Calculations on Mg3ZnO4 (space group Pm-3m) (+0.75% shear strain between [001] and [110]) with r²SCAN yield an energy relative to the unstrained cell of 0.231 meV/atom and a shear stress of 1.041 GPa.
With MACE-MPA-0 (machine-learned potential), we obtain for SrPbTi2O6 (space group Pmm2) (+2.4% biaxial strain in the (100) plane, other dimensions held) an energy relative to the unstrained cell of 8.432 meV/atom and a mean in-plane stress, positive in tension of 3.947 GPa.
Calculations on ordered Sn0.25Ge0.625Si0.125 (space group I-42m) (+2% biaxial (001) strain at constant perpendicular cell length) with PET-OMAD-S (machine-learned potential) yield an energy relative to the unstrained cell of 7.819 meV/atom and a mean in-plane stress, positive in tension of 2.370 GPa.
With PET-MAD-S 1.6 (machine-learned potential), we obtain for PtGe2 (space group Pnnm) (+2% biaxial strain in the (001) plane, other dimensions held) an energy relative to the unstrained cell of 12.97 meV/atom and a mean in-plane stress, positive in tension of 5.588 GPa.
Calculations on the Nb-W compound NbW (space group Cmmm) ([010] axis strained uniaxially by -1.5%) with PET-OMat-S (machine-learned potential) yield an energy relative to the unstrained cell of 2.035 meV/atom and a uniaxial stress, positive in tension of -2.545 GPa.
With GFN1-xTB (tight binding), we obtain for indium gallium nitride (InGa2N3) (space group Cm) (-2% equibiaxial strain in (100)) an energy relative to the unstrained cell of 5.341 meV/atom and a mean in-plane stress, positive in tension of -3.054 GPa.
Calculations on BaSrZr2O6 (space group Amm2) (+3% biaxial strain in the (001) plane) with rigid-ion Morse (force field) (remark: doubtful) yield an energy relative to the unstrained cell of 25.46 meV/atom and a mean in-plane stress, positive in tension of 8.873 GPa.
With PBEsol, we obtain for ordered Mg0.5Zn0.5O (space group Pmmn) (+2% biaxial (010) strain at constant perpendicular cell length) an energy relative to the unstrained cell of 8.294 meV/atom and a mean in-plane stress, positive in tension of 6.953 GPa.
With GFN1-xTB (tight binding), we obtain for Sn2GeSi (space group R3m) (-1.2% uniaxial strain along [11-20]) an energy relative to the unstrained cell of 0.334 meV/atom and a uniaxial stress, positive in tension of -0.366 GPa.
With PET-OMAD-S (machine-learned potential), we obtain for Zr2Ti3N5 (space group C2/m) (+3% uniaxial strain along [001], other dimensions held) an energy relative to the unstrained cell of 10.86 meV/atom and a uniaxial stress, positive in tension of 10.97 GPa.
Calculations on yttrium scandium indium nitride (YSc4InN6) (space group Amm2) (+1.2% equibiaxial strain in (001)) with PBEsol yield an energy relative to the unstrained cell of 2.270 meV/atom and a mean in-plane stress, positive in tension of 2.326 GPa.
With PBEsol, we obtain for the Co-Pd compound Co5Pd2 (space group C2/m) (-1.5% equibiaxial strain in (100)) (remark: doubtful) an energy relative to the unstrained cell of 6.858 meV/atom.